Simulation summary

Q: What does r²SCAN+rVV10 give for Mo_Cu^0 in orthorhombic MoCuAl2 (Cmmm, No. 65) (32-atom supercell, referenced to the pure elements)?
A: The formation energy E_f is 0.88 eV.

Q: What does MACE-MPA-0 (machine-learned potential) give for a neutral Zn-on-Cu antisite (13-fold site) in TaCu3Zn2 (P4/mmm) (24-atom cell, from the pure elements)?
A: The formation energy E_f is 0.01 eV.

Task: estimate the r²SCAN+rVV10 result for Ca_Ba^0 in tetragonal BaSrCa2Pt (P4/mmm, No. 123) (30-atom supercell, referenced to the pure elements).
Answer: formation energy E_f -0.03 eV

Q: What does DFT (PBEsol) give for V_Rh^0 in tetragonal RhPtCu2 (P4/mmm, No. 123) (32-atom supercell, referenced to the pure elements)?
A: The formation energy E_f is 0.88 eV.